Calculated properties

| compound | symmetry | theory | enthalpy of mixing ΔH<sub>mix</sub> from the P6/mmm end members FeIn and FePb [meV/atom] | isotropic Poisson ratio (VRH) | longitudinal sound velocity v<sub>l</sub> (polycrystalline) [km s⁻¹] | v<sub>t</sub> (polycrystal) [km s⁻¹] | Debye temperature from elastic wave velocities [K] |
|---|---|---|---|---|---|---|---|
| Fe6In5Pb | Immm | PBEsol | -28.72 | 0.267 | 4.746 | 2.677 | 341.2 |